DFT results

HSE06 on r2SCAN geometries run on amorphous InGaZnO4 (cooled at 3 K/ps), O atom (bonded to 1 Ga and 2 Zn; 3.26 Å from the defect) at an O vacancy (charge +2; the missing O was bonded to 2 In, 1 Ga and 1 Zn; nearest metals In at 2.4 Å, In at 2.5 Å, Zn at 2.5 Å, Ga at 2.9 Å and Ga at 3.4 Å) (remark: such values missed their lab check; a learned potential made the glass) finished: C_Q(¹⁷O) = 5.31 MHz
LAK on r2SCAN geometries run on a-In-Ga-O (cation ratio In:Ga = 2:1), O atom (bonded to 1 In and 3 Ga; 3.92 Å from the defect) at an O vacancy holding one H (charge +1; as H on metal; the missing O was bonded to 2 In and 1 Ga; nearest metals Ga at 1.9 Å, In at 2.0 Å, In at 2.1 Å, Ga at 3.4 Å and In at 3.6 Å) (remark: such values missed their lab check; a learned potential made the glass) finished: C_Q(¹⁷O) = 2.37 MHz
HSE06 on r2SCAN geometries run on a-In-Ga-O (cation ratio In:Ga = 3:1), O atom (bonded to 4 In; 2.52 Å from the defect) at an O vacancy holding one H (charge -1; as H on metal; the missing O was bonded to 4 In; nearest metals Ga at 1.6 Å, In at 2.2 Å, In at 2.3 Å, In at 2.6 Å and In at 3.7 Å) (remark: such values missed their lab check; a learned potential made the glass; it may ionize in a larger cell; metals trap two of the electrons, and in HSE06 such forms are almost never as stable as charge +1) finished: C_Q(¹⁷O) = 3.09 MHz
LAK on r2SCAN geometries run on amorphous In-Ga-Zn-O (In:Ga:Zn = 1:2:1), O atom (bonded to 1 In and 2 Ga at 1.81 to 2.38 Å), pristine structure from quench run 3 (remark: such values missed their lab check; a learned potential made the glass) finished: C_Q(¹⁷O) = 5.47 MHz
HSE06 on r2SCAN geometries run on amorphous In-Ga-Zn oxide (In:Ga:Zn = 1:1:2), O atom (bonded to 3 In and 1 Ga at 1.91 to 2.41 Å), defect-free, quenched sample 5 (remark: such values missed their lab check; a learned potential made the glass) finished: C_Q(¹⁷O) = 1.85 MHz
LAK on r2SCAN geometries run on a-In-Zn-O (cation ratio In:Zn = 5:1), O atom (neighbours In at 2.06 Å (which has 6 O), In at 2.09 Å (5 O), In at 2.11 Å (6 O); 2.67 Å from the defect) at an O vacancy holding one H (charge -1; as H on metal; the missing O was bonded to 3 In; nearest metals In at 1.9 Å, In at 2.0 Å, In at 2.4 Å, In at 2.7 Å and Zn at 4.0 Å) (remark: such values missed their lab check; a learned potential made the glass; the structure isn't a minimum in HSE06; it may ionize in a larger cell; metals trap two of the electrons, and in HSE06 such forms are almost never as stable as charge +1) finished: C_Q(¹⁷O) = 3.47 MHz, quadrupolar asymmetry parameter η_Q = 0.64
LAK on r2SCAN geometries run on amorphous In-Ga-Zn-O (In:Ga:Zn = 4:1:1), O atom (neighbours Ga at 1.94 Å (which has 4 O), Ga at 1.98 Å (3 O), In at 2.23 Å (6 O), In at 2.41 Å (5 O); 1.71 Å from the defect) at an O vacancy (charge 0; the missing O was bonded to 1 In and 2 Ga; nearest metals Ga at 1.4 Å, In at 1.9 Å, Ga at 2.0 Å, In at 3.5 Å and In at 3.6 Å) (remark: such values missed their lab check; a learned potential made the glass) finished: C_Q(¹⁷O) = 2.67 MHz, quadrupolar asymmetry parameter η_Q = 0.47
HSE06 on r2SCAN geometries run on a-In-Zn-O (cation ratio In:Zn = 1:2), O atom (bonded to 2 In and 2 Zn; 2.92 Å from the defect) at an O vacancy holding two H (charge +2; as one H on metal and a hydroxyl; the missing O was bonded to 2 In and 2 Zn; nearest metals Zn at 2.0 Å, In at 2.1 Å, In at 2.6 Å, Zn at 3.0 Å and Zn at 3.0 Å) (remark: such values missed their lab check; a learned potential made the glass) finished: C_Q(¹⁷O) = 0.97 MHz
HSE06 on r2SCAN geometries run on a-In-Ga-O (cation ratio In:Ga = 1:1), O atom (bonded to 2 In and 2 Ga; 3.16 Å from the defect) at interstitial H (charge -1; as a hydroxyl; nearest metals Ga at 2.5 Å, In at 2.6 Å, Ga at 2.8 Å, In at 3.2 Å and In at 3.3 Å) (remark: such values missed their lab check; a learned potential made the glass; metals trap two of the electrons, and in HSE06 such forms are almost never as stable as charge +1) finished: C_Q(¹⁷O) = 3.39 MHz
HSE06 on r2SCAN geometries run on a-In-Zn-O (cation ratio In:Zn = 1:5), O atom (bonded to 1 In and 3 Zn; 3.59 Å from the defect) at an O vacancy holding one H (charge -1; as H on metal; the missing O was bonded to 4 Zn; nearest metals Zn at 1.8 Å, Zn at 1.9 Å, Zn at 2.1 Å, Zn at 2.7 Å and Zn at 3.1 Å) (remark: such values missed their lab check; a learned potential made the glass; it may ionize in a larger cell; metals trap two of the electrons, and in HSE06 such forms are almost never as stable as charge +1) finished: C_Q(¹⁷O) = -3.07 MHz
LAK on r2SCAN geometries run on amorphous In-Ga-Zn oxide (In:Ga:Zn = 2:1:3), O atom (bonded to 3 In and 1 Zn at 2.01 to 2.36 Å), defect-free, quenched sample 1 (remark: such values missed their lab check; a learned potential made the glass) finished: C_Q(¹⁷O) = 1.83 MHz
r²SCAN run on amorphous In-Ga-Zn-O (In:Ga:Zn = 4:2:3), O atom (neighbours Zn at 1.94 Å (which has 4 O), Zn at 2.00 Å (5 O), Zn at 2.01 Å (5 O), In at 2.13 Å (5 O); 3.88 Å from the defect) at interstitial H (charge -1; as H on metal; nearest metals In at 1.7 Å, In at 2.1 Å, Zn at 2.9 Å, Ga at 3.0 Å and In at 3.1 Å) (remark: such values missed their lab check; a learned potential made the glass; usually not the lowest form at this charge) finished: C_Q(¹⁷O) = -2.02 MHz, quadrupolar asymmetry parameter η_Q = 0.68
r²SCAN run on amorphous In-Ga-Zn-O (In:Ga:Zn = 10:1:1), O atom (bonded to 3 In; 3.19 Å from the defect) at an O vacancy (charge 0; the missing O was bonded to 2 In and 1 Zn; nearest metals In at 1.7 Å, In at 1.9 Å, Zn at 2.1 Å, In at 3.4 Å and In at 3.5 Å) (remark: such values missed their lab check; a learned potential made the glass; it may ionize in a larger cell) finished: C_Q(¹⁷O) = -3.74 MHz, quadrupolar asymmetry parameter η_Q = 0.58
r²SCAN run on amorphous In-Ga-Zn-O (In:Ga:Zn = 3:1:1), O atom (bonded to 4 In; to 3 In without the defect; 3.36 Å from the defect) at interstitial H (charge -1; as a hydroxyl; nearest metals In at 2.7 Å, In at 2.8 Å, In at 2.9 Å, Ga at 2.9 Å and Zn at 3.1 Å) (remark: such values missed their lab check; a learned potential made the glass; it may ionize in a larger cell; metals trap two of the electrons, and in HSE06 such forms are almost never as stable as charge +1; includes a lasting rearrangement of the glass) finished: C_Q(¹⁷O) = -1.95 MHz, quadrupolar asymmetry parameter η_Q = 0.16
r²SCAN run on amorphous Ga2O3, O atom (bonded to 3 Ga; 3.15 Å from the defect) at an O vacancy (charge +2; the missing O was bonded to 3 Ga; nearest metals Ga at 2.6 Å, Ga at 2.8 Å, Ga at 2.8 Å, Ga at 3.0 Å and Ga at 3.2 Å) (remark: such values missed their lab check; a learned potential made the glass) finished: C_Q(¹⁷O) = 5.84 MHz, quadrupolar asymmetry parameter η_Q = 0.13
HSE06 on r2SCAN geometries run on a-In-Ga-O (cation ratio In:Ga = 1:2), O atom (bonded to 2 In and 1 Ga; 3.75 Å from the defect) at an O vacancy holding two H (charge +2; as one H on metal and a hydroxyl; the missing O was bonded to 1 In and 2 Ga; nearest metals Ga at 1.8 Å, In at 2.1 Å, Ga at 2.2 Å, In at 3.3 Å and Ga at 3.6 Å) (remark: such values missed their lab check; a learned potential made the glass; the structure isn't a minimum in HSE06) finished: C_Q(¹⁷O) = 5.30 MHz
HSE06 on r2SCAN geometries run on In₂O₃ (amorphous), O atom (bonded to 3 In; 2.83 Å from the defect) (the lower in coupling of 2 such) at interstitial H (charge +1; as a hydroxyl; nearest metals In at 2.7 Å, In at 2.8 Å, In at 3.1 Å, In at 3.2 Å and In at 3.2 Å) (remark: such values missed their lab check; a learned potential made the glass; includes a lasting rearrangement of the glass; the sign means little, as η is near 1) finished: C_Q(¹⁷O) = 5.66 MHz
LAK on r2SCAN geometries run on amorphous In-Ga-Zn oxide (In:Ga:Zn = 5:1:3), O atom (bonded to 3 In and 1 Zn; 2.69 Å from the defect) at an O vacancy holding one H (charge +1; as H on metal; the missing O was bonded to 3 In and 1 Zn; nearest metals In at 1.9 Å, In at 2.5 Å, In at 2.5 Å, Zn at 2.6 Å and In at 3.3 Å) (remark: such values missed their lab check; a learned potential made the glass; includes a lasting rearrangement of the glass) finished: C_Q(¹⁷O) = 2.72 MHz
r²SCAN run on amorphous In-Ga-Zn oxide (In:Ga:Zn = 3:1:2), O atom (bonded to 3 In and 1 Zn; 2.86 Å from the defect) at an O vacancy (charge 0; the missing O was bonded to 2 In and 2 Zn; nearest metals Zn at 1.7 Å, In at 2.0 Å, Zn at 2.3 Å, In at 2.5 Å and In at 3.2 Å) (remark: such values missed their lab check; a learned potential made the glass; it may ionize in a larger cell) finished: C_Q(¹⁷O) = -1.63 MHz, quadrupolar asymmetry parameter η_Q = 0.65
r2SCAN with semicore states run on amorphous In-Ga-Zn-O (In:Ga:Zn = 2:1:2), O atom (bonded to 1 In, 1 Ga and 2 Zn at 1.90 to 2.18 Å), pristine structure from quench run 1 (remark: such values missed their lab check; a learned potential made the glass) finished: C_Q(¹⁷O) = -2.74 MHz
LAK on r2SCAN geometries run on a-Ga-Zn-O (cation ratio Ga:Zn = 1:1), O atom (bonded to 2 Ga and 2 Zn; 3.13 Å from the defect) at an O vacancy holding one H (charge +1; as H on metal; the missing O was bonded to 2 Ga and 2 Zn; nearest metals Zn at 1.8 Å, Zn at 2.0 Å, Ga at 2.5 Å, Zn at 3.0 Å and Ga at 3.0 Å) (remark: such values missed their lab check; a learned potential made the glass; the sign means little, as η is near 1) finished: C_Q(¹⁷O) = 2.67 MHz
HSE06 on r2SCAN geometries run on amorphous In-Ga-Zn-O (In:Ga:Zn = 2:3:1), O atom (bonded to 1 In, 2 Ga and 1 Zn at 1.86 to 2.25 Å), pristine structure from quench run 1 (remark: such values missed their lab check; a learned potential made the glass) finished: C_Q(¹⁷O) = -1.99 MHz
r²SCAN run on amorphous In-Ga-Zn-O (In:Ga:Zn = 1:1:4), O atom (neighbours Ga at 1.82 Å (which has 4 O), Zn at 1.92 Å (4 O), In at 2.15 Å (4 O); 2.68 Å from the defect) at an O vacancy (charge +2; the missing O was bonded to 2 Ga and 1 Zn; nearest metals Zn at 2.6 Å, Ga at 3.0 Å, Zn at 3.1 Å, Ga at 3.1 Å and In at 3.1 Å) (remark: such values missed their lab check; a learned potential made the glass; includes a lasting rearrangement of the glass) finished: C_Q(¹⁷O) = 4.60 MHz, quadrupolar asymmetry parameter η_Q = 0.27
r²SCAN run on amorphous In-Ga-Zn-O (In:Ga:Zn = 1:3:2), O atom (bonded to 1 In and 2 Ga at 1.93 to 2.10 Å), pristine structure from quench run 1 (remark: such values missed their lab check; a learned potential made the glass) finished: C_Q(¹⁷O) = 4.42 MHz, quadrupolar asymmetry parameter η_Q = 0.40